Within HSE06-D3(BJ)//r2SCAN+rVV10, the reaction AsH2C(CH3)3(g) → AsHC(CH3)3* + H* (dissociative adsorption) at two bonded surface atoms (bare Ge and bare Ge) on Ge(110) with H termination away from the reaction site (1.36 nm² simulation cell) (remark: not checked against measurements) is found to have an adsorption energy of the reactant before it reacts (negative values mean binding) of -1.32 eV and a reaction energy relative to the separated reactants of -1.79 eV. thermal ALD of Ru on Ru(0001) from Ru(tmm)(CO)3, then CH3CH2OH (doses: 10 Pa for 2 s then 100 Pa for 10 s, with 5 s purges, tmm: trimethylenemethane) was studied in a mean-field microkinetic model on r2SCAN+rVV10//rev-vdW-DF2 (worse than guessing on published processes) (remark: this model missed its lab check; the model has no sink for the precursor's carbon, so any that stays limits growth; no growth of Ru, with solid C favoured; that may be false, as this functional puts deposition too far uphill), where its net Ru gain per ALD cycle at a substrate temperature of 200 °C equals 0.00 atoms/nm². Within transition-state theory on r2SCAN+rVV10, the reaction Zr-O + H2O → Zr-OH + H-O of one molecule with one Zr-O bond in amorphous ZrO₂ network (scissile bond of 1.96 Å chosen to give a low-energy product, attacked Zr center 6-fold coordinated by O, departing O 2-fold by Zr with a bond angle of 146°) (remark: not checked against measurements; a learned potential made the glass; other bonds change too; may be several orders of magnitude too high; the search is unsure in glasses with a metal; the attacked bond doesn't fully break; no tunnelling or back reaction) is found to have a log10(k/s⁻¹) at 25 °C, with the molecule already next to the bond of 5.5 and a lg r at 25 °C (reaction frequency r per bond in s⁻¹, gas uptake equilibrated at 1 bar) of 5.5. Within hybrid DFT (HSE06), a gold interstitial in monoclinic HfO₂ (charge 0, spin 1/2, about C1 symmetry, nucleus: O with 3 Hf at 2.08 to 2.12 Å, 2.65 Å from the atom with the most spin) (remark: this charge is never the stable one) is found to have an isotropic hyperfine parameter a for ¹⁷O of -17.5 MHz, a uniaxial hyperfine constant b of the oxygen-17 nucleus (A∥ = a + 2b) of -4.54 MHz, an e²qQ/h for ¹⁷O of 1.26 MHz, an asymmetry parameter η of 0.45, a spin-up minus spin-down electron count in the atom's Voronoi cell of 0.035 electrons and an integrated s spin density inside the atomic PAW sphere of 0.002 electrons. the gas-phase ion-pair formation e⁻ + SnMe3(OMe) → SnMe2(OMe)⁺ + CH3⁻ + e⁻ was studied in PBE0-D3(BJ)//ωB97X-D3(BJ) (remark: not checked against measurements), where its thermochemical reaction threshold ΔE(0 K) equals 9.41 eV. Within HISS, O_i in a-In-Ga-Zn-O (In:Ga:Zn = 1:1:2) (at a site where it rests at charge 0 as a peroxide ion, with O bonded to Ga at 1.89 Å, Ga at 1.97 Å, and O bonded to Zn at 2.10 Å, In at 2.14 Å, Fermi level at the conduction band minimum, against ½O2) (remark: a learned potential made the glass; not checked against measurements, and a related check on crystals missed; a single hole may be bound too weakly; one site in one model) is found to have a formation energy in charge state -1 of -0.09 eV. The reaction N-H* + SiH2(NHtBu)2 → N-SiH(NHtBu)2* + H2 (first ligand exchange) on β-Si₃N₄(0001) slab with 6.0 NH₂ and 6.0 NH surface sites per nm² (computational cell spanning 1.50 nm^2) was studied in r2SCAN+rVV10, where its length of the new silicon–nitrogen bond in the reaction product equals 1.73 Å. tetragonal (P42/nmc) HfO2 with Ti on 12.5% of the cation sites (clamped to the polar phase's (001) plane at 0% biaxial strain, in its own lowest orientation, one quasi-random Hf28Ti4O64 cell) was studied in DFT-LDA (remark: not checked against measurements; the tetragonal cell is distorted, and is tetragonal only on average), where its mean optical dielectric constant equals 5.37. Within DFT (r2SCAN), orthorhombic Au₃Lu in Pmmn, #59 (cell edges ordered a < c < b) is found to have a cell parameter a of 4.953 Å, a unit cell dimension b of 6.040 Å and a length of lattice vector c of 5.084 Å. gaseous PH(SH) (name: hydrido(sulfanyl)phosphorus) was studied in ωB97M-V//ωB97X-D3(BJ) (remark: not checked against measurements), where its ionization energy (adiabatic) equals 8.04 eV. Within optB88-vdW//rev-vdW-DF2, CH₃C(CH)CH₃ on Si-terminated hexagonal MoSi₂(10-11) (remark: the same calculation in rev-vdW-DF2 missed its lab check) is found to have an E_form using CH₄ gas and H₂ gas as references of 2.59 eV. Within rev-vdW-DF2, an ordered monolayer of the phosphonic acid C12H27O3P (R-PO(OH)2 → RPO3H* + ½ H2, R = dodecyl) on pristine (110) facet of Ta (molecular coverage 5.21 nm⁻², 2 per periodic cell) is found to have a gauche defect count of the molecular tails of 0 per cell, a mean number of adsorbate–substrate bonds of 2.5 per molecule and an average adsorbate–substrate bond length d(O–Ta) of 2.22 Å. the gas-phase dissociative ionization e⁻ + 1,4-C6H4F2 → C6H3F2 (SMILES Fc1[c]cc(F)cc1) + H⁺ + 2 e⁻ (parent molecule: 1,4-difluorobenzene) was studied in r2SCAN-D4//ωB97X-D3(BJ), where its thermochemical reaction threshold ΔE(0 K) equals 18.29 eV. A silicon interstitial in rhombohedral ordered PbZr₀.₅Ti₀.₅O₃ in R3m, #160 (at the chemical-potential limit giving the lowest formation energy, Δμ(Si) = -4.39 eV (elemental reference)) was studied in r2SCAN with HSE06 band edges (remark: a lower state may be missing; not checked against measurements), where its energy of formation for net charge +4 with the electron chemical potential at the VBM equals -4.89 eV, its energy of formation for net charge +3 with the electron chemical potential at the VBM equals -1.67 eV, its energy of formation for net charge +2 with the electron chemical potential at the VBM equals 1.06 eV and its formation energy for E_F in the middle of the band gap equals 2.87 eV. the gas-phase dissociative electron attachment e⁻ + NbFCl → NbF + Cl⁻ was studied in PBE0-D3(BJ)//ωB97X-D3(BJ) (remark: not checked against measurements), where its thermochemical reaction threshold ΔE(0 K) equals 1.53 eV. Within r2SCAN+rVV10 on rescaled rev-vdW-DF2 geometries, C out-diffusion at Si-terminated CoSi₂(111) (2.0 C nm⁻², initial state: lowest-energy site 2.58–5.16 Å deep, final state: lowest-energy site ≤ 2.58 Å deep) (remark: not checked against measurements; the thin clean slab is slightly more stable with its upper planes slid; a whole plane shifted sideways, so it may depend on the slab's size; metastable, as a structure with a displaced host atom lies lower; the saddle leads to a state with a displaced host atom) is found to have an overall electronic energy barrier (w/o ZPVE) of 0.81 eV. the bond-breaking step N₂H₄* → NH₂NH* + H* on bromine-precovered molybdenum (110), 6.2 Br nm⁻² (periodic surface cell of 1.12 square nanometres) was studied in harmonic transition-state theory on r2SCAN+rVV10//rev-vdW-DF2 (remark: the same calculation in rev-vdW-DF2 missed its lab check on clean surfaces' barriers; any barrier to entering the layer is left out), where its log10(s_r) at 300 °C, with s_r the reactive sticking coefficient without blocking by the layer equals 0.0. the reaction Ni(C2H5)Cl* + H* → NiCl* + C2H6* on Ni(111) was studied in RPBE//rev-vdW-DF2 (remark: this method puts whole depositions too far uphill), where its surface reaction energy ΔE, each adsorbate in its own cell equals -0.18 eV. Within RPBE//rev-vdW-DF2, SiHF₃(a) → SiHF₂(a) + F(a) on the Si-terminated (111) face of NiSi₂ is found to have an activation energy (E_a) relative to the adsorbed reactant state of 1.37 eV and an apparent activation energy relative to the gas-phase reactant of 1.45 eV. Within PBEsol on r2SCAN geometries, an extra Ru atom in amorphous LaAlO3 (charge +4, Fermi level at mid-gap, mean over cells' lowest sites) (remark: not checked against measurements; a learned potential made the glass) is found to have a formation energy in the Ru-rich limit (bulk Ru reference) of 4.46 eV and a solution energy (atomic Ru reference) of -3.31 eV. Within r2SCAN+rVV10, the ligand transfer O* + Htfac → O-H* + tfac* (tfac = trifluoroacetylacetonate), which hands tfac to a top Mo atom (originally bonded to 6 O) on clean α-MoO₃(010) (in-plane supercell area: 1.29 nm2) (remark: the slab may be too thin) is found to have an O-Mo separation at the saddle point (bond formed in the reaction) of 2.09 Å, a H-O separation at the saddle point (bond formed in the reaction) of 1.01 Å, a r(H-O) at the TS, bond broken of 1.52 Å and a lower bound on the imaginary-mode wavenumber of the transition state of 118 1/cm. An O atom (bonded to 2 In and 1 Ga; 3.35 Å from the defect) at interstitial H (charge +1; as a hydroxyl; nearest metals Zn at 2.5 Å, Ga at 2.5 Å, In at 2.6 Å, In at 2.8 Å and In at 2.9 Å) in amorphous oxide with a metal composition of In:Ga:Zn = 3:1:2 was studied in DFT (r2SCAN) (remark: not checked against measurements; a learned potential made the glass; without the cell's charged background, about 0.2 eV higher per unit of positive charge; with the core hole its sign may differ), where its initial-state O 1s core-level binding energy shift relative to the O average in the defect-free film equals 0.23 eV and its initial-state O 1s core-level binding energy shift relative to the same atom in the defect-free structure equals -0.11 eV. initially bare amorphous InGaZnO4, after replacing 1.7 O per nm² by 2 Br each (1.16 nm² cell) was studied in rev-vdW-DF2//r2SCAN+rVV10 (remark: one patch of a glass that a learned potential made), where its shift of the vacuum level from the unmodified surface, relative to the potential deep in the slab equals 0.20 eV. Within r2SCAN+rVV10, the band of the antisymmetric Hf-Cl stretch of Cl bonded to Hf (mixed with the skeletal bend at In bonded to six O; antisymmetric In-O stretch of OH bonded to three In; the lower in wavenumber of 2 such; one mode per cell) at the reacting site after the step O-H* + HfCl4 → O-HfCl3* + HCl on (111)-oriented bixbyite In₂O₃ with a hydroxylated surface (bridging OH: 3.4 nm⁻²) (slab model with a cell area of 1.8 nm²) (remark: such values missed their lab check in r2SCAN+rVV10; the product may have lower forms; less sure, as it couples to atoms that were held) is found to have a harmonic vibrational frequency of 301 1/cm and a vibrational wavenumber in the harmonic approximation with hydrogen exchanged for deuterium of 298 1/cm.